Calculated properties

r2SCAN meta-GGA run on a regular Hf-O bond near the interface of amorphous HfO2 on amorphous SiO2 (model 2), 0.9 Å into the amorphous HfO2 from interface 1, total charge 0, reaction: among the atoms of Hf-O + H2, a step that breaks Hf-O and H-H and forms Hf-O, Hf-H, Hf-O and O-H (remark: one path at one site in one model; may include a change elsewhere in the stack; not checked against measurements) finished: energy of the initial state relative to the neutral site alone and H2 in the gas = 1.23 eV
DFT (PBEsol) run on interstitial H at the metastable form of the coincidence interface of Si-terminated NiSi2(111) with N-terminated TiN(111), 1 solute per 0.88 nm², 7:12 surface unit cell match, twist angle 10.9°, TiN strain -2.8% and -2.8% (remark: the same calculation in r2SCAN missed its lab check; an idealized interface, with no sites tried inside the TiN; the clean interface may be only metastable; the fracture surfaces are metastable; the conductor would break within itself first) finished: Rice-Wang change in the work of separation per solute atom (negative if embrittling) (solute on the NiSi2 fracture surface) = -0.44 eV